Ba3Ti2MnO9 [P-3m1], neutral titanium antisite on the barium site (Ti_Ba) (site 1 of 2), 45-atom cell by r2SCAN+rVV10 (remark: doubtful: the moment doesn't fit the electron count, so bands are partly filled on this k-mesh) => net μ_spin per cell 10.78 Bohr magnetons, largest single-site spin moment (m_max) 2.612 Bohr magnetons
AlB2-type HfB2 [P6/mmm], (11-20) surface, 10.9 Å film by DFT (PBEsol) => electron work function 4.5 eV [lab value: HfB2 (P6/mmm): work function 3.85 eV]